DFT results

Crystal & Symmetry & System & Method & Remark & Result \\
\hline
HfSiO4 & I41/amd & B on Si's site next to a vacancy of O, charge 0, Cs symmetry & r2SCAN & - & interatomic distance d_B–O from the defect B, averaged over 3 adjacent O atoms 1.394 Å; net μ$_{spin}$ 1 Bohr magnetons \\
zb-ZnO with 4.17% of the cations replaced by Li and 2.08% of the O sites left vacant for charge compensation & - & 0 GPa, Zn$_{46}$Li$_{2}$O$_{47}$ quasirandom supercell, single configuration & r2SCAN & not checked against measurements & a lattice parameter 4.557 Å \\